Simulation summary

| Crystal | Symmetry | System | Functional | Result |
|---|---|---|---|---|
| Pb2Zn2S3Te | Amm2 | at 3 GPa | HSE | longest Pb–neighbour distance in the first coordination sphere 3.198 Å; relative volume variation -6.013 % |
| Pb₄Sn₃S₇ | Imm2, no. 44 | under uniaxial strain of -4.5% in the [100] direction | r²SCAN | longest Pb–neighbour distance in the first coordination sphere 3.000 Å; mean lateral strain ε_lat 1.384 % |
| BaPbSn2O6 | Pmm2 | -4.5% biaxial strain in the (010) plane | r²SCAN | longest Pb–neighbour distance in the first coordination sphere 2.664 Å; strain along the (010) plane normal 3.281 % |
| Pb₃Te₂Br₂ | C2/m, no. 12 | biaxial ε∥ = -0.75%, (001) plane | r²SCAN | longest Pb–neighbour distance in the first coordination sphere 3.338 Å; strain along the (001) plane normal 0.265 % |